Task: estimate the DFT (PBEsol) result for the band of the wag of CH2 bonded to C and N (mixed with the umbrella of CH3 bonded to C; 2 modes per cell) at the reacting site before the step O-H* + O-SiH2(NEt2)* → (O)2SiH2* + HNEt2 (earlier: SiH2(NEt2)2 binds at O-H and loses NEt2 as HNEt2) on amorphous InGaZnO4 surface carrying 6.9 × 10¹⁴ OH/cm² (1.2 nm² cell) (remark: not checked against measurements; one small patch, and a learned potential made the glass).
Answer: absolute IR intensity A per cell (E-field perpendicular to the surface) 9.6 km/mol

Q: What does G0W0@ωB97X-D3(BJ)//ωB97X-D3(BJ) give for gaseous IrCp(CO)(CNMe) (name: carbonyl(cyclopentadienyl)(methyl isocyanide)iridium) (remark: not checked against measurements)?
A: The vertical ionization energy from occupied level 19 (counted from the HOMO, degenerate levels as one) is 24.7 eV, the vertical ionization energy from occupied level 20 (counted from the HOMO, degenerate levels as one) is 27.1 eV, the vertical ionization energy from occupied level 21 (counted from the HOMO, degenerate levels as one) is 29.5 eV and the vertical ionization energy from occupied level 22 (counted from the HOMO, degenerate levels as one) is 33.1 eV.